DFT results

ωB97M-V/SMD//B3LYP-D4 gives Sn-O scission by NH3(aq) in Sn(CH3)(OH)2-OSn(OH)2CH3 (Sn-oxo resist cluster model) (microsolvated by 3 extra waters, 1 mol/L etchant, metal binds the entering ligand first) (remark: this method missed its lab check; the metal has fewer neighbors than in many solids, so may react far more easily than its film; the metal may hold too few waters; ωB97M-V's barriers on metals are below measured ones; forms with a further bridge, which can be much lower, were left out) a gas-phase electronic part of the Gibbs energy barrier at 25 °C of 34.9 kJ/mol, a continuum solvation part of the Gibbs energy barrier at 25 °C of -15.0 kJ/mol, a zero-point part of the Gibbs energy barrier at 25 °C of -1.0 kJ/mol, a thermal enthalpy part of the Gibbs energy barrier at 25 °C of -3.2 kJ/mol and an entropic (-TΔS) part of the Gibbs energy barrier at 25 °C of 8.1 kJ/mol.

HISS predicts that Sn on Si's site next to a vacancy of Si in alpha-quartz SiO2 [P3221] (net spin 0 μB at charge -2 and 1 μB at charge -3) (remark: the same atoms are lower as another defect; a lower electronic state was found; it has rearranged away from the named sites; one charge is never the lowest (negative U); an unsure charge correction; one vibration describes it poorly; such values missed their lab check) has a Huang Rhys factor (charge -2, from the geometry of charge -3) of 100, an effective phonon energy (charge -2, along the -2/-3 configuration coordinate) of 62 meV and an effective phonon energy (charge -3, along the -2/-3 configuration coordinate) of 78 meV.